Calculated properties

When GaPTe3Se (P1) is calculated with r2SCANh, the theoretical band gap is 1.18 eV.
We ran HSE on ordered Hg0.25Mg0.75Te (Amm2) (uniaxial strain ε = +2% along [001]) and found that its theoretical band gap is 1.68 eV.
When 2H-CuAlO2 (P63/mmc) (-1.2% biaxial strain in the (11-20) plane) is calculated with PBEsol+D3(BJ), the theoretical band gap is 2.09 eV.
We ran LDA on Li4CuNBrCl (Imm2) (biaxially strained by +0.5% in the (010) plane) and found that its theoretical band gap is 1.04 eV.